Computed values

[r2SCAN] AlNiCu in P4mm (remark: without LO-TO splitting): top optical phonon = 337 cm⁻¹